Simulation summary

DFT-PBEsol gives orthorhombic Ga2Se3 [Imm2] a softest optical mode frequency at q = 0 (negative if unstable) of 45.06 1/cm, an orientation-averaged phonon thermal conductivity at 300 K of 5.481 W/m-K and a direction-averaged lattice contribution to the thermal conductivity at 300 K with every element isotopically pure of 5.630 W/m-K. In the lab, Ga2Se3 (phase not stated) shows a thermal conductivity of 0.5 W/(m K) (298 K). vdW-DF2 predicts that InSe [C2/m] (-3% strain applied along the [001] axis) has a softest optical mode frequency at q = 0 (negative if unstable) of 50.33 1/cm. DFT-PBEsol gives Ga5P2As2Sb [I-4m2] a softest optical mode frequency at q = 0 (negative if unstable) of 50.03 1/cm, an orientation-averaged phonon thermal conductivity at 300 K of 21.61 W/m-K, a phonon thermal conductivity κph in the plane normal to c at 300 K of 25.20 W/m-K and a direction-averaged lattice contribution to the thermal conductivity at 300 K with every element isotopically pure of 22.05 W/m-K. DFT (r2SCAN) predicts that MnAgF6 [R-3] (remark: doubtful) has a softest optical mode frequency at q = 0 (negative if unstable) of -358.0 1/cm. DFT-PBEsol predicts that BiNi2 [Fd-3m] has a softest optical mode frequency at q = 0 (negative if unstable) of -42.33 1/cm. LDA+SOC predicts that PbCl4 [C2/c] (at 1.5 gigapascals) has a softest optical mode frequency at q = 0 (negative if unstable) of 36.26 1/cm. GFN1-xTB (tight binding) gives graphite (C) [P63/mmc] (sheared by +3.6% between the [11-20] and [0001] axes) a softest optical mode frequency at q = 0 (negative if unstable) of 21.78 1/cm. r2SCAN+D3(BJ) predicts that Ga3TeSe2 [Cm] ((001) biaxial strain, ε = -1%) has a softest optical mode frequency at q = 0 (negative if unstable) of 49.81 1/cm.